DFT results

With r²SCAN ΔSCF, we obtain for a metal with a share of the trapped electrons at interstitial H (charge -1; with two electrons trapped on metals) in a-InGaZnO<sub>4</sub> (remark: not checked against measurements; a learned potential made the glass; without the cell's charged background, about 0.2 eV higher per unit of positive charge; some sites may ionize in a larger cell; some sites include a lasting rearrangement of the glass; most sites are probably less stable than at charge +1) a core-level Ga 2p binding-energy shift (relative to its element's mean in the defect-free film, mean over 18 sites where that is Ga) of -0.53 eV, a core-level Ga 2p binding-energy shift (relative to its element's mean in the defect-free film, lowest of 18 sites where that is Ga) of -1.03 eV and a core-level Ga 2p binding-energy shift (relative to its element's mean in the defect-free film, highest of 18 sites where that is Ga) of -0.14 eV.